First-principles data

According to HSE06+D3, CuCd2AlS4 (copper cadmium aluminum sulfide) in Pmn2_1 has a total magnetic moment per atom of 0.0 μ_B/atom. At the r2SCANh level, Bi8ZrSi7O28 in Cm shows a total magnetic moment per atom of 0.0 μ_B/atom. At the r²SCAN level, intermetallic YHf7Pd16Sn8 in Fm-3m shows a total magnetic moment per atom of 0.0 μ_B/atom. At the r²SCAN level, Ba4Sn11NbO16 in Pm shows a total magnetic moment per atom of 0.0 μ_B/atom.